DFT results

| Formula | Space group | Theory | Remark | Heat of formation [eV atom⁻¹] |
|---|---|---|---|---|
| tetragonal ordered In0.75Ga0.25Bi | P-4m2 | DFT-LDA | - | 0.02 |
| monoclinic ordered InSe0.75S0.25 | Cm | BEEF-vdW | - | -0.53 |
| monoclinic ordered Hf0.5Ti0.5Fe5 | C2/m | DFT (PBEsol) | doubtful: it relaxed to a cell whose proportions differ from the given one's by over 8% | -0.09 |
| Hf3S5Se | Cm | rVV10 | - | -1.63 |
| hexagonal GaNiBa | P-6m2 | hybrid DFT (HSE06) | doubtful: it includes the strain energy of another functional's geometry | -0.18 |
| tetragonal RhCaN | P42/mmc | hybrid DFT (HSE06) | - | -0.62 |
| Ta4ZnGeC2 | P-6m2 | DFT (PBEsol) | - | -0.49 |
| tetragonal GaIn2PAs2 | I-4m2 | hybrid DFT (HSE06) | doubtful: it includes the strain energy of another functional's geometry | -0.37 |
| cubic AgLiPtSb | F-43m | LAK | doubtful: it includes the strain energy of another functional's geometry | -0.32 |
| tetragonal Rh4YP3 | P4/mmm | DFT (r2SCAN) | - | -1.06 |
| tetragonal CaCsRbH4 | I4mm | BLYP | - | -0.53 |
| orthorhombic Ga2Ir3B | Pmm2 | DFT (r2SCAN) | - | -0.37 |
| trigonal Ga2InTeSe2 | P3m1 | rVV10 | - | -0.43 |
| tetragonal SrLi2SiS4 | I-42m | optB86b-vdW | - | -1.54 |
| Y3FeZn2 | P4/mmm | DFT (PBEsol) | - | -0.17 |
| 211 MAX phase AlNb2C | - | TM | - | -0.61 |
| orthorhombic PtSbTe | Pmn21 | AM05 | - | -0.39 |
| tetragonal Ag2MgBaSi | I-4m2 | hybrid DFT (HSE06) | - | -0.15 |
| cubic Re2VNb | Fm-3m | MACE-MPA-0 (machine-learned potential) | - | -0.25 |
| monoclinic PbSnTl2Se3 | Cm | DFT (PBEsol) | - | -0.40 |
| tetragonal TiAgLiMgSe4 | I-4 | r²SCAN+D3(BJ)-ATM | doubtful: it includes the strain energy of another functional's geometry | -1.09 |
| trigonal Zr2Te | P-3m1 | DFT (PBEsol) | - | -0.49 |
| Hg3SSeTe | P3m1 | DFT (r2SCAN) | - | -0.20 |
| tetragonal MnAu2GeSe4 | I-42m | DFT (r2SCAN) | - | -0.26 |
| rhombohedral Be5Cd2Te7 | R3m | MACE-MPA-0 (machine-learned potential) | - | -0.34 |
| Sr2PdO4 | Cmmm | WC | - | -2.00 |
| orthorhombic Sc2Se3 | Fddd | DFT (PBEsol) | - | -1.73 |
| tetragonal LiBSe2 | I-42d | r²SCAN+D3(BJ)-ATM | - | -0.67 |
| half-Heusler IrTaGe | - | rev-vdW-DF2 | - | -0.54 |
| cubic Ir6Y2B | Fm-3m | DFT (r2SCAN) | - | -0.71 |
| tetragonal Au2BaO4 | I41/a | PBEsol+D3 | doubtful: it includes the strain energy of another functional's geometry | -1.25 |
| rhombohedral Al3InNSb3 | R3m | MS0 | - | -0.08 |